NaPd3Si2 in Imm2, holes by HSE06 + spin-orbit coupling => Seebeck coefficient at 300 K (doping 1e+18 per cm³) -8 μV/K, Seebeck coefficient at 300 K (doping 1e+19 per cm³) -8 μV/K, Seebeck coefficient at 300 K (doping 1e+20 per cm³) -8 μV/K, Seebeck coefficient at 300 K (doping 1e+21 per cm³) -8 μV/K
Mg3ZnO4 in Cmmm, holes by r²SCAN + spin-orbit coupling => Seebeck coefficient at 300 K (doping 1e+18 per cm³) 860 μV/K, Seebeck coefficient at 300 K (doping 1e+19 per cm³) 661 μV/K, Seebeck coefficient at 300 K (doping 1e+20 per cm³) 463 μV/K, Seebeck coefficient at 300 K (doping 1e+21 per cm³) 265 μV/K
CdSnSbAs in Cc, #9, electron carriers by HSE06 + spin-orbit coupling => Seebeck coefficient at 300 K (doping 1e+18 per cm³) -77 μV/K, Seebeck coefficient at 300 K (doping 1e+19 per cm³) -33 μV/K
BaCa4Se5 in C2/m, electrons by HSE06 + spin-orbit coupling => Seebeck coefficient at 300 K (doping 1e+18 per cm³) -482 μV/K, Seebeck coefficient at 300 K (doping 1e+19 per cm³) -289 μV/K, Seebeck coefficient at 300 K (doping 1e+20 per cm³) -121 μV/K, Seebeck coefficient at 300 K (doping 1e+21 per cm³) -30 μV/K
Hg3CdS4 in I-42m, electrons by r²SCAN + spin-orbit coupling (remark: The undoped crystal's own electrons and holes change the coefficient by 10 μV/K or more up to 10¹⁸ per cm³ at 600 K and up to 10¹⁹ at 900 K, and the second set's often at heavier doping and lower temperature too. Those values hang on the gap, and on giving electrons and holes the same relaxation time. r2SCAN usually makes a gap too narrow. HSE06 gives these bands a gap of 0.82 eV) => Seebeck coefficient at 300 K (doping 1e+18 per cm³) -120 μV/K, Seebeck coefficient at 300 K (doping 1e+19 per cm³) -46 μV/K
CaBi2O4 in C2/m, #12, holes in the valence band by HSE06 + spin-orbit coupling => Seebeck coefficient at 300 K (doping 1e+18 per cm³) 700 μV/K, Seebeck coefficient at 300 K (doping 1e+19 per cm³) 502 μV/K, Seebeck coefficient at 300 K (doping 1e+20 per cm³) 305 μV/K, Seebeck coefficient at 300 K (doping 1e+21 per cm³) 120 μV/K
Ba2Cu3P4 in Ibam, #72, holes in the valence band by HSE06 + spin-orbit coupling => Seebeck coefficient at 300 K (doping 1e+18 per cm³) -2 μV/K, Seebeck coefficient at 300 K (doping 1e+19 per cm³) -2 μV/K, Seebeck coefficient at 300 K (doping 1e+20 per cm³) -3 μV/K, Seebeck coefficient at 300 K (doping 1e+21 per cm³) -11 μV/K
CuScTiS4 in Imma, #74, holes in the valence band by r²SCAN + spin-orbit coupling (remark: The undoped crystal's own electrons and holes change the coefficient by 10 μV/K or more up to 10²⁰ per cm³ at 300 K, up to 10²⁰ at 600 K and up to 10²⁰ at 900 K, and the second set's often at heavier doping and lower temperature too. Those values hang on the overlap, and on giving electrons and holes the same relaxation time. r2SCAN can close a real gap. HSE06 gives these bands a gap of 0.34 eV) => Seebeck coefficient at 300 K (doping 1e+18 per cm³) 22 μV/K, Seebeck coefficient at 300 K (doping 1e+19 per cm³) 36 μV/K, Seebeck coefficient at 300 K (doping 1e+20 per cm³) 91 μV/K, Seebeck coefficient at 300 K (doping 1e+21 per cm³) 44 μV/K